Calculated properties

HSE06 on r2SCAN geometries predicts that an O atom (bonded to 1 Ga and 3 Zn; 2.77 Å from the defect) at an O vacancy holding two H (charge 0; as two H on metals; the missing O was bonded to 2 Ga and 1 Zn; nearest metals Zn at 1.7 Å, Ga at 2.3 Å, Ga at 2.3 Å, Zn at 3.4 Å and Ga at 3.4 Å) in amorphous Ga-Zn oxide (Ga:Zn = 1:2) (remark: such values missed their lab check; a learned potential made the glass) has a ¹⁷O quadrupolar coupling constant C_Q of -2.59 MHz. HSE06 ΔSCF on r2SCAN+rVV10 geometries gives a C atom (in C5HF6O2; bonded to H and 2 C) of reacted hexafluoroacetylacetone (enol) (split into C5HF6O2 (on Hf) and H (on O)) on hydroxylated monoclinic HfO2(-111), with 2.3 terminal OH, 2.3 bridging OH and 2.3 H2O per nm² (coverage 0.76 per nm²) (remark: its lab check passed, but had no case like this; other products may be lower) a C 1s BE (vs. E_vac of the adsorbate-free surface, one-point calibration to experiment) of 289.80 eV. PBEsol on HSE06 geometries predicts that Rh substituting for Si in 3C-SiC (3C polytype, charge 0, spin 1/2, about C3v symmetry, nucleus: C with 3 Si at 1.87 to 1.89 Å and 1 Rh at 1.99 Å, 1.99 Å from the atom with the most spin, mean of 3 alike) has an isotropic ¹³C hyperfine coupling constant of -1.82 MHz, a dipolar part of the ¹³C hyperfine interaction, (A∥ − A_iso)/2 of 1.98 MHz and a N↑ − N↓ in the atom's Voronoi cell of 0.024 electrons. rev-vdW-DF2 gives Ru(Me-amd)2(CO)2 adsorbed on Al-terminated RuAl(100) precovered with 13.6 H per nm² (1.61 nm² cell, Me-amd: N,N'-dimethylacetamidinate) a Bader charge on the adsorbate (net) of -2.00 e, an adsorbate-induced work function change of -1.23 eV and a wavenumber of the stiffest harmonic adsorbate mode of 3066 cm⁻¹. DFT (r2SCAN) predicts that an In atom (bonded to 4 O and 1 H; to 5 O without the defect; 1.79 Å from the defect) at an O vacancy holding one H (charge +1; as H on metal; the missing O was bonded to 2 In and 2 Zn; nearest metals Zn at 1.5 Å, In at 2.2 Å, In at 2.3 Å, Zn at 2.3 Å and Zn at 3.4 Å) in amorphous In-Ga-Zn oxide (In:Ga:Zn = 3:1:1) (remark: such values missed their lab check, which had only other elements; a learned potential made the glass) has a ¹¹⁵In C_Q of -320 MHz and a η (EFG) of 0.73. rev-vdW-DF2 gives atomic H adsorbed on Al/Ir-terminated IrAl(110) precovered with 8.8 CH3 per nm² (supercell area of 1.02 nm²) a d_min(H–Ir), adsorbate H to surface Ir of 1.64 Å. rev-vdW-DF2 with HSE06 band edges predicts that Rh substituting for Al in ordered Ga0.5Al0.5Sb (space group P-4m2) (chemically ordered alloy, elemental reservoirs (Δμ_i = 0 for all species)) (remark: a lower state may be missing; not checked against measurements) has a defect formation enthalpy with the Fermi energy at midgap of 1.49 eV and an energetically most favorable charge state, Fermi level halfway between VBM and CBM of 0.00 e. DFT-PBEsol predicts that O diffusion along the coincidence interface of Rh(111) with N-terminated wurtzite AlN(000-1) (commensurate 4:3 interface supercell, rotated 30°, AlN strained -0.1%/-0.1%) (remark: the same calculation in r2SCAN missed its lab check; an idealized interface) has an energy of substitutional O relative to the lowest-energy O configuration there of 0.00 eV. DFT (r2SCAN) gives a pair made of H in an interstitial position and a vacant O site in cubic Sc2O3 (space group Ia-3) (charge -1, atom: O with 4 Sc at 2.02 to 2.12 Å, 2.3 Å from the defect) (remark: leaves out electrons in basins with no nucleus) a ground-state Bader charge of O of -1.36 e and a change in O Bader charge relative to the perfect crystal of 0.02 e. DFT-PBEsol predicts that Co/ML-WS2 (single adatom) at 3% biaxial tension (remark: the same calculation in r2SCAN+rVV10 missed its lab check on barriers) has a minimum activation energy for surface diffusion by hopping of 0.875 eV. r2SCAN-D4 on a saddle from the learned potential OrbMol-v2 gives the gas-phase abstraction Al(CH3)3 + F → Al(CH2)(CH3)2 + HF (remark: not checked against measurements; DFT didn't confirm this saddle) a relative electronic energy of the doublet TS (separated reactants = 0) of -205.4 kJ/mol. DFT (r2SCAN) predicts that an O atom (neighbours Zn at 1.96 Å (which has 4 O), In at 2.10 Å (6 O), In at 2.22 Å (5 O); 2.36 Å from the defect) at an O vacancy with one H 4.4 Å away (charge -1; as H on metal; the missing O was bonded to 2 In and 2 Zn; the metals nearest to the vacant site are In at 1.8 Å, In at 2.0 Å, Zn at 2.2 Å, Zn at 3.2 Å and In at 3.5 Å) in amorphous In-Zn-O with In:Zn = 2:1 (remark: not checked against measurements; a learned potential made the glass; the structure isn't a minimum in HSE06; it may ionize in a larger cell; metals trap two of the electrons, and in HSE06 such forms are almost never as stable as charge +1; without the cell's charged background, about 0.2 eV higher per unit of positive charge; with the core hole its sign may differ) has an initial-state chemical shift of the O 1s binding energy from its mean in the defect-free film of -0.83 eV and a change in the atom's initial-state O 1s binding energy on introducing the defect of -0.70 eV.